DFT results

When ordered Mg0.5Hg0.5Te0.75Se0.25 (Cm, no. 8) is calculated with r2SCANh (remark: doubtful: it includes the strain energy of another functional's geometry), the mixing energy relative to MgHgSe2 and MgHgTe2 in the Cm structure is -10.07 meV per atom.